{"formula": "a-InGaZnO4 cooled at a rate of 3 × 10¹² K/s", "case": "In atom (neighbours O at 2.09, 2.11, 2.11, 2.16 and 2.39 Å; nearest metal Zn at 3.13 Å; 3.92 Å from the defect) at interstitial H (charge +1; as a hydroxyl; nearest metals Zn at 2.3 Å, Ga at 2.4 Å, Zn at 2.4 Å, In at 2.6 Å and Zn at 2.7 Å)", "xc": "HSE06 on r²SCAN geometries", "remark": "such values missed their lab check, which had only other elements; a learned potential made the glass; the sign means little, as η is near 1", "¹¹⁵In quadrupolar coupling constant C_Q [MHz]": 261, "EFG asymmetry parameter η": 0.99}